First-principles data

According to r2SCAN+rVV10//rev-vdW-DF2, 1,3-CHD* → cyclo[CH2CHCHCHCHCH]* + H* on the Mo(111) surface (chd: 1,3-cyclohexadiene) (remark: not checked against measurements) has a reaction energy with each species adsorbed separately of -0.21 eV.

At the LAK on r2SCAN geometries level, an O atom (bonded to 2 In and 2 Ga; to 1 In and 2 Ga without the defect; 3.42 Å from the defect) at interstitial H (charge -1; as a hydroxyl; nearest metals Ga at 2.4 Å, In at 2.6 Å, Ga at 2.7 Å, Zn at 2.8 Å and In at 3.3 Å) in glassy InGaZnO4 (remark: such values missed their lab check; a learned potential made the glass; it may ionize in a larger cell; metals trap two of the electrons, and in HSE06 such forms are almost never as stable as charge +1) shows a nuclear quadrupole coupling constant C_Q of ¹⁷O of -3.72 MHz.

At the PBEsol + Landauer transport level, a pair of (110)-oriented C11b MoSi2 crystals joined through 3 atomic (111) planes of B1-structure TiN with N termination (written from the bottom layer up, lattice-matched with 3:7:3 surface cells, strains up to 0.8%, close-packed rows misoriented by 19° at the lower interface and 19° at the upper) (remark: the same calculation in r2SCAN missed its lab check on sharp joins of pure metals; an idealized interface; sensitive to the cell, as the crystal has few channels) shows an AR of 15.7 fΩ m², a mean electron reflectance of 65.7 % and a Landauer conductance per unit area of 0.04191 ×10¹⁵ S/m².

At the CCSD(T)//ωB97X-D3(BJ) level, gaseous Zr(O)H (name: hydridooxozirconium) (remark: not checked against measurements; spin-contaminated) shows an E(neutral) − E(anion) with both at the neutral equilibrium geometry of 1.32 eV, an EA_ad of 1.38 eV and a vertical detachment energy of the anion of 1.39 eV.

According to rev-vdW-DF2, SiF4(ads) → SiF3(ads) + F(ads) on Si-terminated Mo3Si(110) (remark: not checked against measurements) has a reaction energy with each species adsorbed separately of -0.43 eV.

At the DFT-HSE06 level, substitutional Cu on the Mo site (Cu_Mo) in molybdenite (MoS2) [P63/mmc] (remark: a less sure level; less sure for a partly filled d or f shell; this method missed its lab check) shows a (0/−1) thermodynamic transition level above the valence band edge of 0.41 eV, a (0/−1) thermodynamic transition level below the conduction band edge of 1.04 eV, a (−1/−2) thermodynamic transition level above the valence band edge of 1.10 eV and a (−1/−2) thermodynamic transition level below the conduction band edge of 0.35 eV.

At the DFT-HSE06 level, a Sn–vacancy defect pair (Sn_Si–Vac_O) in α-quartz SiO2 [P3221] (q = -1, S = 1/2, approximately C1 symmetry) shows a net spin magnetization summed over all O sites of 0.32 electrons, a net spin magnetization summed over all Si sites of 0.33 electrons and a net spin magnetization summed over all Sn sites of 0.35 electrons.

At the DFT-r2SCAN level, dysprosium-doped HfO2 in the polar Pca2_1 phase, Dy on 12.5% of cation sites with compensating V_O on 3.12% of O sites (fully relaxed, one Hf28Dy4O62 special quasirandom structure (SQS), single-domain, x_1 along the long axis and x_3 along P, with P referenced to fluorite) (remark: not checked against measurements) shows a C11 of 336 GPa, a C22 of 381 GPa, a C33 of 386 GPa, a C23 of 131 GPa, a C13 of 110 GPa and a C12 of 141 GPa.

According to optB88-vdW//rev-vdW-DF2, RuCl2(CO)3 adsorbate on RuAl(100), Al-terminated (remark: the same calculation in rev-vdW-DF2 missed its lab check; some starts fell apart, so it may be short-lived) has an Ead (negative = bound) of -4.62 eV and a reaction energy of formation from solid ruthenium and the gases CH4, H2O, HCl and H2 of 0.99 eV.

At the r2SCAN-D4/SMD//B3LYP-D4 level, HF-induced splitting of GeH(SiH3)F-SiH3 (SiGe model cluster) at its Ge–Si bond under aqueous conditions (3 extra explicit H2O, [etchant] = 1 M, associative pathway) (remark: this method missed its lab check; ωB97M-V's barriers for Ge and SiGe are far above those from measured etch rates) shows a maximum Gibbs energy rise from the reactants or any minimum to a later transition state at 25 °C of 148.0 kJ mol⁻¹ and a log10 of the per-bond transition state theory rate in s⁻¹ at 25 °C in 1 M etchant of -13.1.

At the DFT-r2SCAN level, an ordered alloy with Sn on 1 of 16 Si sites in Si [Fd-3m] (neutral Si15Sn cell of symmetry F-43m, in shear on (111) along [11-2], other stresses relaxed) shows a relative volume change at 1.4% shear strain of 0.0 %, a relative volume change at 3.5% shear strain of 0.0 %, a relative volume change at 7% shear strain of -0.1 %, a relative volume change at 10.5% shear strain of -0.3 %, a relative volume change at 14% shear strain of -0.6 % and a relative volume change at 17.5% shear strain of -1.1 %.

According to DFT-r2SCAN, substitutional Sb on the B site (Sb_B) in c-BAs has a Bader charge of the Sb atom in charge state +2 of 0.57 e, a Bader charge of the Sb atom in charge state +1 of 0.52 e and a Bader charge of the Sb atom in charge state 0 of 0.52 e.

According to r2SCAN+rVV10, aluminum-doped ZrO2 in the polar Pca2_1 phase, Al on 6.25% of cation sites with compensating V_O on 1.56% of O sites ((001) film, -1% biaxial strain, Zr30Al2O63 SQS cell, single domain, axis 1 = long axis, axis 3 ∥ P (fluorite reference)) (remark: not checked against measurements) has a piezoelectric coefficient e33 of -1.48 C m⁻², a piezoelectric coefficient e31 of -1.50 C m⁻², a piezoelectric coefficient e32 of -2.22 C m⁻², a piezoelectric coefficient e15 of -0.27 C m⁻² and a piezoelectric coefficient e24 of 1.03 C m⁻².

At the r2SCAN+rVV10 level, wurtzite ZnO containing 8.33 at.% beryllium relative to total cations (zero pressure, one Zn44Be4O48 SQS) (remark: not checked against measurements) shows an electromechanical coupling coefficient k_t² of 7.8 %.

At the PBE0-D3(BJ) level, gaseous HfH(NMe2)3 shows a total dipole moment of 2.06 D, a HOMO level of -6.21 eV, a calculated HOMO–LUMO gap of 5.93 eV, a vibrational zero-point energy of 656.1 kJ mol⁻¹, a molar entropy under standard conditions of pressure, 298 K of 531 J/(mol K) and a harmonic wavenumber of the strongest infrared band of 2972 cm⁻¹.

According to PBEsol (partly with r2SCAN force constants) + T-matrix and Boltzmann transport, substitutional C on the In site (C_In) in bixbyite In2O3 [Ia-3] (C displaced from the C2 In site (C_i–V_In-like), q = +1, without phonon-carrier scattering, 1×10²⁰ defects/cm³) (remark: the same calculation in r2SCAN missed its lab check on dopants that give free carriers; the defect's scattering is probably a little low; rough, as an atom is too loosely held to be harmonic) has an average phonon-defect scattering rate at 0.5 THz due to force-constant changes only of 0.29 ns⁻¹, an average phonon-defect scattering rate at 1 THz due to force-constant changes only of 5.6 ns⁻¹, an average phonon-defect scattering rate at 1.5 THz due to force-constant changes only of 73 ns⁻¹, an average phonon-defect scattering rate at 2 THz due to force-constant changes only of 100 ns⁻¹, an average phonon-defect scattering rate at 3 THz due to force-constant changes only of 150 ns⁻¹ and an average phonon-defect scattering rate at 4 THz due to force-constant changes only of 130 ns⁻¹.

At the r2SCAN on r2SCAN+rVV10 geometries level, a surface Al atom (bonded to 6 Ni and 2 Al, and to Cl of the adsorbate; 0.2 Å above the adsorbate-free surface's top heavy atom; one of 4 alike) beside intact adsorbed WCl5 on bare (110) face of NiAl (surface coverage 1.08 nm⁻²) shows a ground-state q_Bader(Al) of 1.77 e.

At the DFT-r2SCAN level, Mg on Hf's site in monoclinic HfO2 [P21/c] (net spin 0 μB at charge 0 and 1 μB at charge -1) (remark: one charge is never the lowest (negative U); one vibration describes it poorly; such values missed their lab check) shows a 1D effective phonon energy ħΩ, charge 0, 0/-1 CCD of 74 meV, a Huang–Rhys factor in charge state -1, starting from the geometry of charge state 0 of 120 and a 1D effective phonon energy ħΩ, charge -1, 0/-1 CCD of 32 meV.

At the ωB97X-D3(BJ) level, gaseous RuMe4⁺ (doublet, cation of: tetramethylruthenium) shows a Hirshfeld charge q(Ru) of 0.70 e, a Hirshfeld fragment charge per coordinated methyl group of 0.07 e, a Hirshfeld spin population on the Ru atom of 0.91 and a Hirshfeld spin population per CH3 ligand of 0.02.

According to ωB97X-D3(BJ), the gas-phase protolysis CuCl + CH3CH(CH3)OH → Cu(CH3CH(CH3)O) + HCl has a bond length r(Cu–Cl) (reactant 1, reacting bond) of 2.08 Å, a first-reactant Mayer bond order for the Cu–Cl bond that undergoes reaction of 0.94, a Hirshfeld stockholder charge of the first reactant's copper atom of 0.42 e, a length of the reacting H–O bond in the second reactant of 0.96 Å and a MBO(H–O) for the reacting bond in the second reactant of 0.98.

At the rev-vdW-DF2 level, the bond scission of adsorbed CHCHCHCHC that gives CHCHCHC* and CH* on Si-terminated C54-type TiSi2(111) (remark: this method missed its lab check; the surface itself rearranges) shows an Ea from the adsorbed reactant of 1.22 eV.

According to rev-vdW-DF2, the Al(N(CH3)2)3 surface species on the Al-terminated (110) facet of Al3Ti (remark: this method missed its lab check) has an Ead (negative = bound) of -2.68 eV and a reaction energy to form it from solid aluminum and gaseous CH4, NH3 and H2 of 2.30 eV.

At the r2SCAN+rVV10//rev-vdW-DF2 level, CHNH(ads) → HCN(ads) + H(ads) on Si-terminated Mo5Si3(110) (remark: not checked against measurements) shows a reaction energy with each species adsorbed separately of 0.15 eV.

At the HISS level, an O vacancy holding one H in amorphous Ga-Zn oxide (Ga:Zn = 5:1) (mean over sites, Fermi level at the conduction band minimum, against ½O2 and ½H2) (remark: a learned potential made the glass; not checked against measurements) shows a charged-state formation energy (q = +1) of 4.74 eV and a charged-state formation energy (q = -1) of 4.31 eV.

At the DFT-r2SCAN level, the V_O+H complex in a-GaZnO with Ga:Zn = 1:1 (site average, EF at the conduction-band edge, referenced to ½O2 and ½H2) (remark: a learned potential made the glass; not checked against measurements; some of its traps are shallow in r2SCAN, and may ionise in a larger cell) shows a charged-state formation energy (q = -1) of 4.58 eV.

At the r2SCAN+rVV10 level, O-deficient, Nd-doped monoclinic ZrO2 (P21/c), 6.25% of cation sites holding Nd and 1.56% of O sites empty for charge neutrality (zero pressure, one Zr30Nd2O63 SQS) shows a mean Z* of Nd of 4.16 e, a mean Z* of Zr of 5.28 e and a mean Z* of O of -2.64 e.

At the optB88-vdW//r2SCAN+rVV10 level, the reaction N-H* + Mo(PhEt)2 → N-Mo(PhEt)(PhEt·H)* (Mo(PhEt)2 = bis(ethylbenzene)molybdenum) on a-Si3N4 with an areal density of 4.3 per nm² for NH2 and 4.3 per nm² for NH (1.16 nm² supercell) (remark: r2SCAN+rVV10 missed its lab check on barriers; a lower path may exist; crowded by its periodic images; its edge-sharing tetrahedra may be unusually reactive; one patch of a glass that a learned potential made; the slab has a lower form) shows a barrier height measured from the adsorbed state of 1.85 eV.

According to HSE06 on r2SCAN+rVV10 geometries, an α-phase In2Se3 monolayer (at -2% biaxial strain, in a form with sixfold metals and the middle anion centred (AbCaB), on the polar form's lattice) (remark: not checked against measurements; rough at this method's coarser settings) has an energy measured from that of the polar configuration of 115.44 meV per 5-atom cell.

At the PBE0-D3(BJ)//ωB97X-D3(BJ) level, the gas-phase dissociative ionization e⁻ + SiF3Cl → SiF2Cl⁺ + F + 2 e⁻ (remark: not checked against measurements) shows a thermodynamic threshold (T = 0 K) of 15.29 eV.

At the optB86b-vdW level, a van der Waals heterostructure of monolayer HfS2 on polar monolayer Ga2S3 (α-In2Se3 structure) (1×1 on 1×1, polar layer lattice-matched by strain and polarized toward HfS2, contact on its tetrahedral side) (remark: not checked against measurements) shows a valence band edge referenced to the upper vacuum level of -5.549 eV and an energy of the conduction band bottom with the top-side vacuum level set to zero of -5.321 eV.

According to rev-vdW-DF2, the reaction SiF3N(CH3)2* → SiF2N(CH3)2* + F* on Si-terminated CoSi2(111) (remark: the saddle is mainly another motion than the bond's breaking) has a d(Si–F) at the transition state for the bond being cleaved of 1.62 Å, a rigid-slab imaginary frequency at the first-order saddle point, given as a positive number of 78 cm⁻¹, a net Bader charge of the adsorbate at the transition state of -0.43 e and a ZPE correction to the forward barrier of 0.00 eV.

At the RPBE ΔSCF on r2SCAN+rVV10 geometries level, a C atom (bonded to 2 O and C) of intact adsorbed EtCOOH on bare Cu(111) (coverage 1.14 per nm²) (remark: its lab check passed, but had no case like this) shows a C 1s core-electron binding energy (CEBE) from EF on a scale anchored to one measured line of 287.54 eV.